P in Si(001) under +2% strain exposed to As at Δμ_As = −0.57 eV by LDA → γ 1.07 J m⁻², clearing potential Δμ<sub>clear</sub> -0.902 eV, mean surface stress τ 1.97 N/m, distance in chemical potential to a phase boundary 0.29 eV